First-principles data

Task: estimate the LDA result for TiNi6Ga (space group #123) (+5.4% shear, axes [100] and [001]).
Answer: density of states within about 0.2 eV of the Fermi level 0.779 states/eV per atom

Task: estimate the mBEEF result for ZrIr (space group #123).
Answer: density of states within about 0.2 eV of the Fermi level 0.843 states/eV per atom and mean Fermi velocity 5.173 10⁵ m/s

Q: What does PBEsol give for TaRu3 (space group #221)?
A: The density of states within about 0.2 eV of the Fermi level is 1.099 states/eV per atom, the mean Fermi velocity is 4.889 10⁵ m/s, the shear modulus (Hill average) is 143.1 GPa, the Young's modulus (Hill average) is 370.9 GPa, the elastic constant C11 is 429.1 GPa and the elastic constant C12 is 240.5 GPa.

Task: estimate the r2SCAN result for Ta3Zr3VBi2 (space group #189).
Answer: density of states within about 0.2 eV of the Fermi level 0.881 states/eV per atom